Calculated properties

- acidic hydrolysis of Si(OH)₃-OH at the Si-O bond by H₃O⁺ in aqueous solution, with 3 extra explicit water molecules and 1 M etchant, via an associative route: ωB97M-V/C-PCM//B3LYP-D4 (remark: this method missed its lab check; probably too high, as the hydronium must stay beside the bond) Gibbs energy of the reactant complex relative to the separated reactants (25 °C) 29.1 kJ/mol, Gibbs energy of the first transition state relative to the separated reactants (Si-O forms and H transfer, 25 °C) 64.9 kJ/mol, Gibbs energy of the intermediate relative to the separated reactants (adduct, 25 °C) 60.1 kJ/mol, Gibbs energy of the second transition state relative to the separated reactants (Si-O breaks and H transfer, 25 °C) 63.8 kJ/mol, Gibbs energy of the product complex relative to the separated reactants (25 °C) 32.4 kJ/mol
- polar orthorhombic (Pca21) HfO2 with N on 6.25% of the anion sites and compensating vacancies on 3.12% of the O sites, stress-free, Hf32O58N4 cell, uniform polarization reversal through the tetragonal structure: r2SCAN meta-GGA (remark: the same calculation in r2SCAN+rVV10 missed its lab check; the tetragonal structure is distorted; real films switch at far lower fields) intrinsic coercive field from the path's steepest slope (forward) 10.7 MV/cm, intrinsic coercive field from the path's steepest slope (backward) 7.7 MV/cm
- β-Si3N4 in P63/m, Al on Si's site next to C on Si's site, charge 0, spin 1/2, about C1 symmetry, nucleus: N with 2 Si at 1.72 Å, with the most spin: DD-PBE0 on HSE06 geometries isotropic ¹⁴N hyperfine coupling a 24.6 MHz, axial ¹⁴N hyperfine coupling b (A∥ = a + 2b) 36.3 MHz, quadrupole coupling eQVzz/h of ¹⁴N 4.92 MHz, net spin on the atom (in its Voronoi cell) 0.753 electrons
- zinc-blende SiGe in F-43m, interstitial Cu, an ordered alloy, in its lowest form at each charge: HSE06 hybrid DFT (remark: not checked against measurements) transition level above valence band (+1/0) 0.92 eV, pressure coefficient of the transition level's height above the valence band (+1/0) -3 meV/GPa, pressure coefficient of the transition level's depth below the conduction band (+1/0) -15 meV/GPa
- O vacancy in the vicinity of the a-Al₂O₃/a-ZrO₂ interface, at a depth of 3.0 Å in amorphous Al₂O₃ from interface 1, 3-fold coordinated by Al, EF = E_VBM of a-ZrO₂, relative to molecular O₂: HISS (remark: one site in one model; not checked against measurements) formation energy (charge +1) 2.02 eV, formation energy (charge 0) 6.70 eV
- Mo(NH)Br₂* dissociation to MoNBr₂* and H* on the Mo/N termination of β-Mo₂N(001): RPBE//rev-vdW-DF2 (remark: a lower path, on which other bonds change too, may exist) activation barrier from the adsorbed reactant 1.28 eV
- aqueous conversion of [Co(H2PO2)(H2O)5]⁺ (octahedral, quartet, ligand bound by 1 O) to [Co(H2PO2)(H2O)4]⁺ (trigonal bipyramidal, quartet, ligand bound by 1 O), balanced by liquid water; ligand, in any protonation state: hypophosphite: PBE0-D3(BJ)/SMD//B3LYP-D4 with no outer waters (remark: not checked against measurements) standard Gibbs energy change at 25 °C 17.2 kJ/mol
- fcc Ir Σ11 (113)[11̄0] symmetric tilt grain boundary containing O solute, one solute per 0.86 nm² of boundary area: r2SCAN meta-GGA (remark: this method missed its lab check) segregation energy from a substitutional site in bulk Ir (negative if bound) (most stable site) -0.61 eV
- the reaction AlH3Cl* → AlH3* + Cl* on Al-terminated Al3Ti(110): rev-vdW-DF2 Al-Cl distance in the transition state (breaking bond) 2.54 Å, magnitude of the transition state's imaginary frequency (rigid slab) 197 cm-1, net Bader charge on the adsorbate in the transition state -1.68 e, zero-point correction to the forward barrier -0.02 eV
- the gas-phase dissociative ionization e⁻ + BH3(SMe2) → BH2(SMe2) + H⁺ + 2 e⁻: PBE0-D3(BJ)//ωB97X-D3(BJ) (remark: not checked against measurements) thermochemical threshold energy at 0 K 17.48 eV
- a-InGaZnO₄ at a low density of 4.75 g/cm³, O atom (bonded to 2 In, 1 Ga and 1 Zn; 2.84 Å from the defect) at an O vacancy holding one H (charge +1; as H on metal; the missing O was bonded to 2 In, 1 Ga and 1 Zn; nearest metals Zn at 2.1 Å, Ga at 2.2 Å, In at 2.6 Å, In at 2.7 Å and Ga at 3.3 Å): r2SCAN meta-GGA (remark: such values missed their lab check; a learned potential made the glass) quadrupole coupling C_Q of ¹⁷O 3.03 MHz, field-gradient asymmetry η 0.43
- hydroxylated MgO(111), with 13.1 bridging OH per nm², band of the umbrella of CH3 bonded to Si (3 modes per cell) at the reacting site after the step O-H* + SiMe3(NMe2) → O-SiMe3* + HNMe2, computational cell 0.9 nm² in area: rev-vdW-DF2 (remark: such values missed their lab check in r2SCAN+rVV10; the product may have lower forms) harmonic wavenumber (intensity-weighted mean) 1220 cm-1
- a-InZnO (In:Zn = 1:3), Zn atom (bonded to 4 O; 2.44 Å from the defect) at interstitial H (charge -1; as a hydroxyl; nearest metals Zn at 2.2 Å, Zn at 2.4 Å, Zn at 2.4 Å, Zn at 2.4 Å and Zn at 2.4 Å): HSE06 on r²SCAN geometries (remark: such values missed their lab check; a learned potential made the glass; it may ionize in a larger cell; metals trap two of the electrons, and in HSE06 such forms are almost never as stable as charge +1; the sign means little, as η is near 1) quadrupole coupling C_Q of ⁶⁷Zn -23.8 MHz
- CH₂CCCCH₂* on ScSi(010) (Sc/Si termination, cell with c < a < b): detailed balance with unit sticking on optB88-vdW//rev-vdW-DF2 (remark: the same calculation in rev-vdW-DF2 missed its lab check on binding energies) log10 of the desorption rate constant in s⁻¹ (200 °C) -18.2, log10 of the desorption rate constant in s⁻¹ (300 °C) -11.9, log10 of the desorption rate constant in s⁻¹ (400 °C) -7.5
- gas-phase dissociative ionization e⁻ + GaF3(PMe3) → GaF3 + PMe3⁺ + 2 e⁻: ωB97M-V//ωB97X-D3(BJ) (remark: not checked against measurements) thermochemical threshold energy at 0 K 9.44 eV
- amorphous In-Ga-Zn oxide (In:Ga:Zn = 3:1:1), O atom (neighbours Zn at 1.93 Å (which has 4 O), Zn at 1.94 Å (4 O), Zn at 1.96 Å (4 O), In at 2.09 Å (5 O); 2.98 Å from the defect) at an O vacancy (charge +2; the missing O was bonded to 2 In and 2 Zn; nearest metals Zn at 2.2 Å, Zn at 2.7 Å, In at 2.9 Å, Ga at 3.1 Å and Ga at 3.1 Å): LAK with a full core hole on r²SCAN geometries (remark: such values missed their lab check; a learned potential made the glass) shift of the onset of the O K-edge absorption (relative to the same atom without the defect) -0.37 eV, shift of the centroid of the O K-edge absorption (relative to the same atom without the defect) 0.14 eV
- amorphous TiO₂ with 4.1 OH per 100 Å² of surface, reaction [C2H3O2]* + HfCl4 → Cl* + [C2H3O2]HfCl3* at a full inhibitor layer of acetic acid (bound by AcOH + OH* → C2H3O2* + H2O; 4.1 per nm²), A = 1.46 nm², P = 10 Pa: transition-state theory on r²SCAN+rVV10 (remark: not checked against measurements; from a constrained structure, not a true saddle; one patch of a glass that a learned potential made; the constraint may raise the top; the top lies beyond the product, and no barrier on the way was located; with estimated vibrations) log10 of the prefactor of the reaction from the adsorbed state in s⁻¹ (250 °C) 13.1
- B2 InY in No. 221, cell and coordinates from the r²SCAN meta-GGA: HSE06 hybrid DFT mean Fermi velocity 7.20 ×10⁵ m/s
- gaseous HfMe(NMe2), name: (dimethylamido)(methyl)hafnium: PBE0-D3(BJ)//ωB97X-D3(BJ) (remark: not checked against measurements; the spin-orbit correction may lower a closed shell slightly too much) vertical ionization energy 6.14 eV, adiabatic ionization energy 5.92 eV
- hydroxylated monoclinic ZrO₂(1̄11) surface (4.5 bridging OH/nm²), C atom (in C2H3O2; bonded to 3 H and C) of reacted acetic acid (split into C2H3O2 (on Zr) and H (on O)), 0.75 nm⁻² coverage: r²SCAN on r²SCAN+rVV10 geometries (remark: other products may be lower) Bader charge of C (ground state) -0.10 e, Bader charge of C (with the core hole, counting its charge) -1.15 e, adsorbate's gain of Bader electrons with the core hole (which overstates the charge transfer) 0.15
- extra H atom at the dangling bond of a C atom bound to three Si atoms near the interface of SiO₂ on the (0001) and (000-1) faces of 4H-SiC, C-face (0001̄) 4H-SiC under study at interface 2 with SiO₂, defect depth 0.9 Å in the 4H-SiC: r2SCAN meta-GGA (remark: one site in one model; a lower structure may be missing; the same calculation in HSE06 missed its lab check) binding energy (positive if bound) relative to interstitial H 7.0 Å into the 4H-SiC (Fermi level at the VBM of 4H-SiC) 2.94 eV, binding energy (positive if bound) relative to interstitial H 7.0 Å into the 4H-SiC (Fermi level at mid-gap of 4H-SiC) 4.24 eV, binding energy (positive if bound) relative to interstitial H 7.0 Å into the 4H-SiC (Fermi level at the CBM of 4H-SiC) 2.01 eV
- clean Si(001)-2×1, band of the Ge-Si stretch of SiH2 bonded to C and Ge (one mode per cell) at the reacting site after the step SiH3CH3(g) → SiH2CH3* + H* (at neighbouring atoms of two dimers in one row (bare Ge and bare Ge)), 2.4 nm² cell: rev-vdW-DF2 (remark: not checked against measurements; the product may have lower forms) infrared intensity (per cell, field normal to the surface) 0.2 km/mol
- a-GaZnO (Ga:Zn = 5:1), O atom (neighbours Ga at 1.83 Å (which has 4 O), Ga at 1.88 Å (3 O), Zn at 2.09 Å (4 O); 2.89 Å from the defect) at an O vacancy (charge +1; the missing O was bonded to 3 Ga; nearest metals Ga at 1.6 Å, Ga at 2.3 Å, Ga at 2.5 Å, Ga at 2.9 Å and Ga at 3.3 Å): r2SCAN meta-GGA (remark: not checked against measurements; a learned potential made the glass; it may ionize in a larger cell; this form is never the stable one in HSE06) isotropic ¹⁷O hyperfine coupling -65.1 MHz, principal ¹⁷O hyperfine value (smallest in size) -54.2 MHz, principal ¹⁷O hyperfine value (middle in size) -54.6 MHz, principal ¹⁷O hyperfine value (largest in size) -86.5 MHz
- aqueous conversion of [Ga(H2NSO3)(H2O)5]²⁺ (octahedral, singlet, ligand bound by 1 sulfuryl O) to [Ga(H2NSO3)(H2O)5]²⁺ (octahedral, singlet, ligand bound by 1 amide N), ligand, in any protonation state: sulfamate: ωB97M-V/SMD//B3LYP-D4 with no outer waters (remark: not checked against measurements) standard Gibbs energy change at 25 °C 7.9 kJ/mol